DFT results

Crystal & Symmetry & Theory & Mean Li Bader volume [Å^3] & Mean Co Bader volume [Å^3] & Mean O Bader volume [Å^3] & Mean F Bader volume [Å^3] \\
\hline
Li$_4$Co$_2$OF$_7$ & #7 & r2SCAN+U & 3.0 & 8.3 & 14.7 & 14.3 \\